Computed values

crystal  space group  system  functional  remark  result
Ru (0001), bare  -  MoCl5 adsorbed on a full inhibitor layer of acetic acid (bound by AcOH → C2H3O2* + ½ H2; 7.6 per nm²), simulation cell cross-section 1.57 nm²  rev-vdW-DF2//r²SCAN+rVV10  not checked against measurements; the adsorbed precursor is ionized, so this holds only at about one per cell  E_ads of the molecule (negative = bound) -1.35 eV
Si3N4/Al0.25Ga0.75N (polar faces)  -  Al atom (bonded to 4 N at 1.85 to 1.92 Å; 0.8 Å into the Al0.25Ga0.75N from the interface at the metal face (0001) of Al0.25Ga0.75N) in a stack  HSE06 ΔSCF  atoms' shifts narrowly missed their lab check; one small model of the interface; the frozen core made Al's shifts 12% off in test molecules  Al 2p binding energy shift relative to the average inside the Al0.25Ga0.75N layer -0.09 eV
reaction Ta(N(CH3)2)5(NH)* → Ta(N(CH3)2)5* + NH* on N-terminated ε-TaN(10-11)  -  -  harmonic transition-state theory on rev-vdW-DF2  this method missed its lab check on barriers  log10 of the forward rate constant in s⁻¹ at 200 °C 8.7; log10 of the forward rate constant in s⁻¹ at 300 °C 9.4; log10 of the forward rate constant in s⁻¹ at 400 °C 9.9; log10 of the reverse rate constant in s⁻¹ at 300 °C, per site at unit coverages 2.4
Pca2₁ ZrO2:N (3.12% anion-site substitution, 1.56% of O sites vacant for charge compensation)  -  single-domain (001)-oriented film, -2% biaxial strain, Zr32O61N2 supercell, axis 1 along the long axis, axis 3 along the polarization referenced to fluorite  r²SCAN+rVV10  not checked against measurements  stiffness matrix element C11 439 GPa; stiffness matrix element C22 393 GPa; stiffness matrix element C33 418 GPa; stiffness matrix element C23 152 GPa; stiffness matrix element C13 138 GPa; stiffness matrix element C12 200 GPa
NH* → H* + N* on Al/Co-terminated CoAl(110)  -  -  harmonic transition-state theory on r²SCAN+rVV10//rev-vdW-DF2  the same calculation in rev-vdW-DF2 missed its lab check on barriers; the slab's lower magnetic state isn't used  log10 of the forward rate constant in s⁻¹ at 200 °C -0.6; log10 of the forward rate constant in s⁻¹ at 300 °C 1.9; log10 of the forward rate constant in s⁻¹ at 400 °C 3.7; log10 of the reverse rate constant in s⁻¹ at 300 °C, per site at unit coverages -2.0
dissociative ionization of gaseous SnCl2(OH) into SnCl(OH) + Cl⁺ + 2 e⁻ by electron impact  -  -  ωB97M-V//ωB97X-D3(BJ)  not checked against measurements  Eth (thermochemical, 0 K) 14.76 eV
gas-phase reaction SiH2(NEt2)2 + HF → SiHF(NEt2)2 + H2  -  -  transition-state theory on PBE0-D3(BJ)  not checked against measurements; the barrier from the reactants' complex may be much higher  log10 of the pseudo-first-order rate constant in s⁻¹ at 100 Pa of co-reactant and 200 °C -8.3; log10 of the pseudo-first-order rate constant in s⁻¹ at 100 Pa of co-reactant and 300 °C -6.5; log10 of the pseudo-first-order rate constant in s⁻¹ at 100 Pa of co-reactant and 400 °C -5.3
(Li, Ga)-codoped w-ZnO with Li on 4.17% and Ga on 4.17% of cation sites  -  σ = 0, Zn44Li2Ga2O48 SQS (one configuration), homogeneous P reversal, wurtzite → h-BN-like → inverted wurtzite  HSE06 on r²SCAN+rVV10 geometries  not checked against measurements  ΔEsw (switching barrier) 119.6 meV per formula unit
α-cristobalite SiO2(101) with 4.9 single silanols per nm²  -  reaction O-Hf(C5H5)(NMe2)2* + iPrOH → O-Hf(C5H5)(NMe2)(OiPr)* + HNMe2 (co-reactant's ligand exchange; following O-H* + HfCp(NMe2)3 → O-Hf(C5H5)(NMe2)2* + HNMe2; the grafted Hf is bonded to one O of the surface), 1.63 nm² cell  RPBE//r²SCAN+rVV10  r2SCAN+rVV10 missed its lab check on barriers; a higher saddle may lie on the way; a lower path may exist; other bonds change too  reverse activation barrier measured from the adsorbed final state 1.01 eV
short-circuited Mo(110)/Hf0.5Zr0.5O2(001)/Mo(110) capacitor with a polar Pca2_1 film  -  8 cation planes thick, ordered alloy, at +2% biaxial strain, bcc Mo strained to fit the film, abrupt single-domain model, polarization counted from cubic fluorite, planes counted from the interface that the polarization points away from  r²SCAN+rVV10  not checked against measurements  mean Bader charge per cation in cation plane 1 2.43 e; mean Bader charge per cation in cation plane 2 2.67 e; mean Bader charge per cation in cation plane 3 2.67 e; mean Bader charge per cation in cation plane 4 2.67 e; mean Bader charge per cation in cation plane 5 2.67 e; mean Bader charge per cation in cation plane 6 2.67 e
SrPdGe3  I4mm  r2SCAN structure  LAK  -  Fermi velocity averaged over the Fermi surface 8.86 ×10⁵ m/s
one excess Mo atom in amorphous carbon hydrogenated to 36 at.% H  -  Fermi level in the centre of the gap  HSE06 on r²SCAN geometries  not checked against measurements; the glass is a bond-switching model; no lower charge was tried; an electronic state is unsure  thermodynamically stable charge state 0.00 e